Computed values

CuBaCl3 (#63)
functional: r2SCAN+rVV10
bulk modulus: 33 GPa

Sr2BeO3 (C2/c)
functional: r2SCAN meta-GGA
bulk modulus: 86 GPa

RaSiO3 (#166)
functional: r2SCAN meta-GGA
bulk modulus: 139 GPa

InHf2C MAX phase
functional: r2SCAN meta-GGA
bulk modulus: 139 GPa

Mg6FeO8 (Fm-3m)
functional: r2SCAN meta-GGA
bulk modulus: 149 GPa

AuI2 (#2)
functional: r2SCAN+rVV10
bulk modulus: 17 GPa

SrSn3Te4 (Pm)
functional: r2SCAN+rVV10
bulk modulus: 24 GPa

NaSi2N3 (#36)
functional: r2SCAN meta-GGA
bulk modulus: 200 GPa